{"formula": "the reaction SiHF3* → SiF3* + H* on Rh(211)", "xc": "harmonic transition-state theory on optB88-vdW//rev-vdW-DF2", "remark": "the same calculation in rev-vdW-DF2 missed its lab check on barriers; the path may rise further; it probably has a faster way to split; only an estimate, as no saddle converged", "log10 of the rate constant of the forward reaction in s⁻¹ at 200 °C": 11.8, "log10 of the rate constant of the forward reaction in s⁻¹ at 300 °C": 11.9, "log10 of the rate constant of the forward reaction in s⁻¹ at 400 °C": 11.9, "lg(k_rev/s⁻¹) at 300 °C, site-normalised, unit coverages": 0.2, "log10 of the reaction probability per gas-surface collision at 300 °C": -0.9}
{"formula": "thermal ALD of CoSi2 on Si-terminated CoSi2(111) from CoCp(CO)2, then SiH4, then H2", "case": "doses: 10 Pa for 2 s then 100 Pa for 10 s then 100 Pa for 10 s, with 5 s purges", "xc": "a mean-field microkinetic model on rev-vdW-DF2 (worse than guessing on published processes)", "remark": "this model missed its lab check; growth from the precursor alone may be false; the model has no sink for the precursor's carbon, so any that stays limits growth; no sign that the precursor is stable; rests on which adsorbates are assumed to crowd each other; the precursor may go on decomposing, so the real window may end far lower; the film may be impure", "high-temperature end of the ALD window for a scan from 50 to 400 °C [°C]": 400}
{"formula": "InGaZnO4 (amorphous)", "case": "Ga atom (bonded to 4 O and 1 H; to 4 O without the defect; 1.86 Å from the defect) at an O vacancy holding one H (charge +1; as H on metal; the missing O was bonded to 1 Ga and 2 Zn; nearest metals Zn at 1.9 Å, Zn at 2.1 Å, Ga at 2.1 Å, Zn at 2.8 Å and In at 3.3 Å)", "xc": "LAK on r2SCAN geometries", "remark": "such values missed their lab check; a learned potential made the glass; includes a lasting rearrangement of the glass", "⁷¹Ga QCC (C_Q) [MHz]": -16.7}
{"formula": "CH3C(CH3)NCCH on the Co/Si-terminated (100) surface of CoSi", "xc": "rev-vdW-DF2", "nearest surface Si distance from adsorbate C [Å]": 1.89, "nearest surface Co distance from adsorbate C [Å]": 1.97, "nearest surface Si distance from adsorbate N [Å]": 1.92, "maximum C-C bond length within the adsorbate [Å]": 1.49, "maximum C–N bond distance in the adsorbate [Å]": 1.43}